TlKSe₃ (Cmc2₁), substitutional Sn impurity at the Tl site, 1 out of 8 by HSE06 -> calculated widest gap near the Fermi level 0.764 eV, calculated gap between filled and empty levels 0.000 eV
InSc₃Y₂N₆ (Pm), neutral vacant Y site (site 1 of 2), 24-atom host supercell by LAK (remark: doubtful: the moment doesn't fit the electron count, so bands are partly filled on this k-mesh) -> calculated widest gap near the Fermi level 0.891 eV, calculated gap between filled and empty levels 0.000 eV
SnTi₃O₈ (P2) by HSE06 -> calculated widest gap near the Fermi level 4.061 eV, calculated gap between filled and empty levels 4.061 eV
ThOI2 (R3m), La substituting for Th, 1 in 7 by vdW-DF2 -> calculated widest gap near the Fermi level 1.684 eV, calculated gap between filled and empty levels 0.000 eV
Sc2Ni2O7 (Fd-3m) by HSE06 -> calculated widest gap near the Fermi level 2.070 eV, calculated gap between filled and empty levels 2.070 eV
Cs₂PoBr₆ (Fm3̄m) by PBEsol -> calculated widest gap near the Fermi level 2.454 eV, calculated gap between filled and empty levels 2.454 eV
SnSi₂N₄ (Pm), substitutional Cr impurity at the Si site (site 3 of 4), 1 out of 8 by LDA (remark: doubtful) -> calculated widest gap near the Fermi level 0.425 eV
Be2Zn3Se5 (R3m), neutral Se vacancy (site 3 of 5), 40-atom cell by HISS -> calculated widest gap near the Fermi level 2.104 eV, calculated gap between filled and empty levels 2.104 eV
Ti₂HfSiO₈ (Cmm2), substitutional vanadium impurity at the Ti site (site 2 of 2), 1 out of 4 by DD-r2SCANH -> calculated widest gap near the Fermi level 2.930 eV, calculated gap between filled and empty levels 2.930 eV, net spin moment of the cell 1 μB, largest spin moment on one atom 0.976 μB
YSc2In3N6 (Pmm2), As substituting for N (site 3 of 6), 1 in 12 by PBEsol -> calculated widest gap near the Fermi level 0.353 eV, calculated gap between filled and empty levels 0.353 eV
NiPtTi₂Si₂ (R3m), substitutional Nb impurity at the Ti site (10-fold site), 1 out of 8 by r2SCAN -> calculated widest gap near the Fermi level 0.975 eV, calculated gap between filled and empty levels 0.000 eV
hafnium titanate (HfTiO₄) (Pnc2), substitutional Sc impurity at the Ti site, 1 out of 4 by LAK -> calculated widest gap near the Fermi level 3.654 eV, calculated gap between filled and empty levels 0.000 eV; vs experiment: HfTiO4 (orthorhombic, Pbcn): optical gap = 3.42 eV (nanostructure, nanocrystalline sputtered film, allowed indirect transition, optical transmission)